crystal & symmetry & method & net magnetic moment [μB/atom] \\
\hline
HfTiVTe$_{6}$ & P3m1 & r²SCAN+D3(BJ) & 0.15 \\